Computed values

rev-vdW-DF2 run on loss of one F atom from adsorbed CF₂O to the Pt(111) surface, leaving CFO* and F* (remark: not checked against measurements) finished: reaction energy relative to isolated adsorbed species, without coadsorbate interactions = -0.01 eV
r²SCAN run on F diffusion along the Σ11 (332)[1-10] symmetric tilt grain boundary in bcc Mo (remark: this method missed its lab check) finished: F interstitial migration barrier along [11̄0] = 2.01 eV, F interstitial migration barrier along [113̄] = 1.06 eV